{"formula": "Ag", "sg": "Fm-3m, no. 225", "case": "Os impurity", "xc": "r2SCAN meta-GGA", "remark": "this method missed its lab check on differences between solutes", "activation energy for vacancy-mediated diffusion at equilibrium, referenced to the most stable site [eV]": 2.15}